1. otherwise saturated H/Si(110) surface, reaction Si2H5* + H* → SiH2* + SiH4(g) (elimination from an adsorbed fragment; the group's SiH3 leaves with the other site's H, and its Si atom bonds to that site) at two bonded surface atoms (Ge-Si2H5 and Ge-H), simulation cell of area 1.25 nm²: r2SCAN+rVV10 zero-point correction to the activation barrier -0.08 eV, zero-point correction to the reaction energy (to the separated products) -0.04 eV
2. adsorbed MoCl₅ on Mo(111): rev-vdW-DF2 (remark: this method missed its lab check on binding energies; some starts fell apart, so it may be short-lived) harmonic ΔG_ads at 200 °C, 10 Pa -5.49 eV, harmonic ΔG_ads at 300 °C, 10 Pa -5.20 eV, harmonic ΔG_ads at 400 °C, 10 Pa -4.91 eV
3. bare TiSi₂(001) in the C54 phase, reaction HfCp2Me2 → Hf(C5H5)Me2* + C5H5* (HfCp2Me2 = bis(cyclopentadienyl)dimethylhafnium), supercell area of 1.57 nm²: RPBE//r2SCAN+rVV10 (remark: r2SCAN+rVV10 missed its lab check on barriers; other bonds change too; the saddle may be that of another motion; the slab has a lower form) transition-state energy relative to the separated reactants 1.06 eV
4. M-phase (P21/c) HfO₂ (010) film with 6 layers of metal ions and vacuum on both sides, HCl coverage of 1 per 26 Å² on each side: HSE06 on r2SCAN+rVV10 geometries (remark: not checked against measurements; sensitive to the arrangement of H) magnitude of the vacuum potential step across the slab 0.00 eV, IE shift vs. bare film (from bulk E_v, avg. of both faces) 0.07 eV
5. Ru(PF3) adsorbed on Ru(0001) precovered with 9.8 O per nm², 1.02 nm² cell: optB88-vdW//rev-vdW-DF2 (remark: the same calculation in rev-vdW-DF2 missed its lab check on clean surfaces) formation energy relative to Ru(s), HF(g), PH₃(g) and H₂(g) -1.15 eV
6. InGaZnO₄ in a low-density amorphous state at 5.24 g/cm³, O atom (bonded to 3 Ga; 3.87 Å from the defect) at an O vacancy (charge 0; the missing O was bonded to 2 In and 1 Ga; nearest metals In at 1.7 Å, In at 1.8 Å, Ga at 2.2 Å, Ga at 2.9 Å and In at 3.4 Å): r2SCAN meta-GGA (remark: such values missed their lab check; a learned potential made the glass) nuclear quadrupole coupling constant C_Q of ¹⁷O 4.83 MHz, quadrupolar asymmetry parameter η_Q 0.38
7. amorphous SiO₂ with 4.1 OH/nm², reaction [C5H9O2]* + HfCl4 → Cl* + [C5H9O2]HfCl3 at a full inhibitor layer of pivalic acid (bound by tBuCOOH + OH* → C5H9O2* + H2O; 2.8 per nm²), at a gas pressure of 10 Pa, in a 1.45 nm² simulation cell: transition-state theory on r2SCAN+rVV10 (remark: not checked against measurements; a higher saddle may lie on the way; one patch of a glass that a learned potential made; the slab has a lower form; with estimated vibrations) log10 of the pre-exponential factor for the reaction from the adsorbed state in s⁻¹ at 250 °C 13.1, log10 of the rate constant from the adsorbed state in s⁻¹ at 250 °C 0.8
8. iridium in Fm3̄m, freestanding 0.27 nm thick membrane with (110) surface orientation, made, thickness 2 ML, temperature 300 K, current direction [001]: PBEsol + non-self-consistent spin-orbit coupling on rescaled r2SCAN geometries (remark: not checked against measurements) conductance per unit width in the ballistic limit 3.89 G₀/nm, area-normalized ballistic conductance 1.11 ×10¹⁵ S/m², ballistic conductance per unit area normalised by its bulk value 0.570, conductivity normalised by its bulk value at the same constant τ 0.253
9. α-gallium sesquioxide, point defect As(O): G0W0@r2SCAN + r2SCAN relaxation energies (remark: an unsure finite-size correction; the host's gap may be too narrow; not converged with the cell's size; not checked against measurements) (+5/+4) CTL above the VBM 2.60 eV, (+4/+3) CTL above the VBM 2.73 eV, (+3/+1) CTL above the VBM 3.00 eV
10. diamond cubic elemental silicon in Fd3̄m, (Cᵢ + B(Si)) complex, charge 0, spin 1/2, about C2v symmetry, nucleus: Si with 1 C at 1.87 Å and 3 Si at 2.34 to 2.44 Å, 1.87 Å from the atom with the most spin, mean of 2 alike: r2SCAN on HSE06 geometries net spin within the atom's Voronoi cell 0.005 electrons
11. hydroxylated monoclinic ZrO2(-111), with 4.5 bridging OH per nm², adsorbed product of the step OH* + CF3COOH → O2CCF3* + H2O, coverage 0.75 per nm²: r2SCAN on r2SCAN+rVV10 geometries (remark: the product may have lower forms) E_vac(with adsorbate) − E_vac(without adsorbate) 0.41 eV
12. reaction Ir(acac)(CO)2* → Ir(CO)2* + acac* on Si-terminated IrSi(011) (axes b < a < c), acac: acetylacetonate: r2SCAN+rVV10//rev-vdW-DF2 (remark: this method puts whole depositions too far uphill) reaction energy at infinite separation of the adsorbed species -1.43 eV
13. the gas-phase dissociation SiCpH2 → SiH2 + Cp: PBE0-D3(BJ)//ωB97X-D3(BJ) (remark: not checked against measurements) bond dissociation energy at 0 K 2.22 eV
14. wurtzite-type AlN with calcium substituted on 12.5% and germanium on 12.5% of the cation sites, σ = 0, single SQS configuration, Al₃₆Ca₆Ge₆N₄₈: DFT-LDA (remark: not checked against measurements) a-axis lattice constant 3.170 Å, c-axis lattice parameter 5.054 Å
15. elementary step SiHF₂* → SiF₂* + H* at the Co/Si-terminated (110) surface of CoSi₂: RPBE//rev-vdW-DF2 (remark: not checked against measurements) reaction energy at infinite separation of the adsorbed species 0.10 eV
16. Si–Si bond oxidation in SiH(SiH₃)F-SiH₃ (Si cluster model) by aqueous HO₂⁻, stepwise oxidative pathway, 1 M etchant, 3 added explicit waters: PBE0-D3(BJ)/SMD//B3LYP-D4 (remark: this method missed its lab check) free energy of the pre-reaction complex with respect to the isolated reactants at 25 °C 15.6 kJ/mol, relative free energy ΔG of the adduct IM1 at 25 °C (separated reactants taken as zero) 17.4 kJ/mol, Gibbs energy of the second transition state relative to the separated reactants (Si-O forms and Si-O breaks, 25 °C) 22.1 kJ/mol, Gibbs energy of the second intermediate relative to the separated reactants (with the bond whole, 25 °C) 2.9 kJ/mol, Gibbs energy of the third transition state relative to the separated reactants (Si-O forms and Si-O breaks, 25 °C) 24.4 kJ/mol, relative free energy ΔG of the adduct INT3 at 25 °C with the separated reactants as reference -28.4 kJ/mol
17. amorphous Al₂O₃ with 7.2 OH/nm², reaction C2H5* + H2 → C2H6 + H* at a full inhibitor layer of iodoethane (bound by EtI + H* → C2H5* + HI; 4.5 per nm²), supercell area of 1.11 nm²: ωB97M-V//r2SCAN+rVV10 (remark: r2SCAN+rVV10 missed its lab check on layers' densities and losses; one patch of a glass that a learned potential made; the slab has a lower form) barrier height measured from the adsorbed state 3.89 eV, transition-state energy relative to the separated reactants 3.73 eV, reaction energy from the separated reactants to the separated products -1.12 eV
18. MoSi₂(112) (tetragonal, Si termination) with Mg on one top-plane Si site: rev-vdW-DF2 (remark: this method missed its lab check on pure metals) E_sub (Mg replacing Si, solid Mg and Si as references) -0.36 eV, energy change on moving the impurity to this site from an equivalent site 4.4 Å below the surface -1.74 eV
19. B in place of one Si atom 5.1 Å below the Si/Ti-terminated Ti5Si3(0001) surface: RPBE on rescaled rev-vdW-DF2 geometries (remark: the same calculation in rev-vdW-DF2 missed its lab check on pure metals) substitution energy of B for Si (B referenced to gas-phase BH₃ minus 3/2 H₂, Si to solid Si) 0.40 eV
20. NiCl₂* + SiCl₃* → NiCl* + SiCl₄* step on the (111) surface of NiSi₂ with Si termination: harmonic transition-state theory on r2SCAN+rVV10//rev-vdW-DF2 (remark: the same calculation in rev-vdW-DF2 missed its lab check on barriers; only an estimate, as no saddle converged; further bonds break past the saddle) log10 of the reverse rate constant in s⁻¹ at 300 °C, per site at unit coverages 6.7
21. clean W(110) surface, pyridine adsorbed, supercell area of 1.13 nm²: transition-state theory on r2SCAN+rVV10 Arrhenius parameter E_a of molecular desorption at 250 °C 3.36 eV, log10 of the desorption prefactor of the molecularly adsorbed species in s⁻¹ at 250 °C 18.5, decadic logarithm of the molecular desorption rate constant in s⁻¹ at 150 °C -21.6, decadic logarithm of the molecular desorption rate constant in s⁻¹ at 250 °C -13.9, decadic logarithm of the molecular desorption rate constant in s⁻¹ at 350 °C -8.7, decadic logarithm of the molecular desorption rate constant in s⁻¹ at 450 °C -5.0
22. CCHCHCHCHC adsorbed on the (110) facet of Mo₃Si with Si as the terminating layer: rev-vdW-DF2 minimum bond length from adsorbed-species carbon to surface silicon 1.87 Å, minimum bond length from adsorbed-species carbon to surface molybdenum 2.14 Å, maximum C–C bond distance in the adsorbate 1.53 Å
23. H-containing amorphous SiBCN (8 at.% H, simulated as Si₂₈B₂₄N₅₄C₈H₁₀), reaction B-C + H2O → B-OH + H-C of one molecule with one B-C bond, at a representative 1.6 Å B–C bond, with the attacked B coordinated by 2 N and 1 C, and the leaving C by 4 B at 108°, 118° and 119° to that bond: r2SCAN on r2SCAN+rVV10 geometries (remark: barely checked against measurements; the glass is a bond-switching model; this glass's gap and easiest reactions may be those of defects; probably about 0.2 eV too low, to judge by coupled cluster on molecules) relative TS energy ΔE_TS (w.r.t. the gas-phase reactant and guest-free glass) 1.33 eV, energy barrier relative to the most stable pre-reaction complex at the bond 1.66 eV
24. amorphous mixed oxide of indium, gallium and zinc in the atomic proportions 4:2:3, O atom (bonded to 1 In, 1 Ga and 1 Zn; 3.36 Å from the defect) at interstitial H (charge -1; as a hydroxyl; nearest metals Zn at 2.7 Å, Ga at 2.7 Å, Zn at 2.7 Å, In at 2.8 Å and In at 3.0 Å): LAK on r2SCAN geometries (remark: such values missed their lab check; a learned potential made the glass; metals trap two of the electrons, and in HSE06 such forms are almost never as stable as charge +1; includes a lasting rearrangement of the glass) nuclear quadrupole coupling constant C_Q of ¹⁷O 3.94 MHz